## P42/nmc-phase Hf0.5Zr0.5O2 whose cation sites are 6.25% Nb and whose anion sites are 3.12% N, fully relaxed, single Hf15Zr15Nb2O62N2 SQS
GGA-PBEsol results
remark: the same calculation in r2SCAN+rVV10 missed its lab check; functionals disagree widely
mean static permittivity (at fixed strain): 65.0
lowest principal static permittivity (at fixed strain): 19.7
middle principal static permittivity (at fixed strain): 73.9
highest principal static permittivity (at fixed strain): 101.3

## polar orthorhombic (Pca21) Hf0.5Zr0.5O2 with N on 1.56% of the anion sites and F on 1.56% of the anion sites, fully relaxed, single Hf16Zr16O62NF SQS
LDA results
mean static permittivity (at fixed strain): 22.5
static permittivity along the long axis a (at fixed strain): 20.0
static permittivity along b (at fixed strain): 24.5
static permittivity along the polar axis c (at fixed strain): 23.1

## rocksalt MgO with 4 Mg replaced by Be in a supercell of 16 formula units, one quasi-random cell, (001) film clamped to the lattice of NbN, space group P1, pseudocubic axes a ≤ b, single domain at 0 K and fixed strain
LDA results
remark: the same calculation in r2SCAN+rVV10 missed its lab check; the rock-salt cell is far from its ideal form; r2SCAN+rVV10 misses the rise in permittivity seen in real (Be,Mg)O films
mean static permittivity: 13.5
static permittivity normal to the film: 9.41
static permittivity along a: 13.2
static permittivity along b: 18.0
static permittivity along c: 9.41

## Sm-doped polar orthorhombic HfO2 (Pca2₁) with Sm on 18.8% of cation sites and charge-compensating vacancies on 4.69% of O sites, fully relaxed, single Hf26Sm6O61 SQS
r²SCAN+rVV10 results
remark: the polar phase is strongly distorted
mean static permittivity (at fixed strain): 23.8
static permittivity along the long axis a (at fixed strain): 21.1
static permittivity along b (at fixed strain): 23.5
static permittivity along the polar axis c (at fixed strain): 26.7

## RP Ca2HfO4, (001) film at -2% biaxial strain, space group Pbca, the ideal Ruddlesden-Popper cell's axes a ≤ b, single domain at 0 K and fixed strain
r²SCAN+rVV10 with PBEsol's Born charges and ε∞ results
remark: not checked against measurements
mean static permittivity: 17.6
static permittivity normal to the film: 14.5
static permittivity along a: 19.2
static permittivity along b: 19.2
static permittivity along c: 14.5

## Y-substituted polar orthorhombic ZrO2 with Y on 6.25% of cation sites, having compensating vacancies on 1.56% and uncompensated vacancies on 3.12% of its O sites, fully relaxed, single Zr30Y2O61 SQS
LDA results
remark: not checked against measurements
mean static permittivity (at fixed strain): 25.4
mean optical permittivity: 5.96
static permittivity along the long axis a (at fixed strain): 21.9
static permittivity along b (at fixed strain): 26.8
static permittivity along the polar axis c (at fixed strain): 27.5

## Dy-doped anatase TiO2 with 2 Dy substituting for Ti and 1 oxygen vacancy per 12 formula units, lowest-energy configuration found, relaxed to zero stress, space group P1, parent anatase axes with a ≤ b, single domain at 0 K and constant strain
LDA results
remark: the same calculation in r2SCAN+rVV10 missed its lab check; the anatase cell is partly reconstructed
mean static permittivity: 26.3
static permittivity along a: 23.9
static permittivity along b: 27.7
static permittivity along c: 27.2

## Y-doped polar orthorhombic Hf0.5Zr0.5O2 (Pca2₁) with Y on 6.25% of cation sites and charge-compensating vacancies on 1.56% of O sites, (111) film, biaxial strain ε = 0%, one quasi-random cation arrangement in a Hf15Zr15Y2O63 cell
LDA results
remark: not checked against measurements
mean static permittivity (at fixed strain): 22.9
static permittivity normal to the film (at fixed strain): 22.6
mean optical permittivity: 5.24
static permittivity along the long axis a (at fixed strain): 19.9
static permittivity along b (at fixed strain): 24.5
static permittivity along the polar axis c (at fixed strain): 24.3

## m-phase ZrO2 (P21/c) containing lanthanum at 12.5% and niobium at 12.5% of all cations, fully relaxed, single Zr24La4Nb4O64 SQS
r²SCAN results
remark: the monoclinic phase is strongly distorted
mean static permittivity (at fixed strain): 26.9
lowest principal static permittivity (at fixed strain): 19.0
middle principal static permittivity (at fixed strain): 25.4
highest principal static permittivity (at fixed strain): 36.5

## cation-codoped polar orthorhombic HfO2 containing Sc (6.25% of cation sites) and Nb (6.25% of cation sites), fully relaxed, single Hf28Sc2Nb2O64 SQS
GGA-PBEsol results
mean static permittivity (at fixed strain): 23.4
static permittivity along the long axis a (at fixed strain): 20.9
static permittivity along b (at fixed strain): 25.9
static permittivity along the polar axis c (at fixed strain): 23.4

## perovskite modification of CaZrO3, single-domain (001) film, 0% biaxial epitaxial strain, Pnma, apc ≤ bpc, at 0 K and constant strain
GGA-PBEsol results
remark: not checked against measurements
mean static permittivity: 41.0
static permittivity normal to the film: 32.1
static permittivity along a: 31.6
static permittivity along b: 59.4
static permittivity along c: 32.1

## polar orthorhombic (Pca2_1) ZrO2, Y on 3.12% of cation sites, Ga on 3.12% of cation sites, compensating O vacancies on 1.56% of O sites, fully relaxed, single Zr30YGaO63 SQS
r²SCAN results
mean static permittivity (at fixed strain): 26.8
static permittivity along the long axis a (at fixed strain): 21.9
static permittivity along b (at fixed strain): 27.8
static permittivity along the polar axis c (at fixed strain): 30.8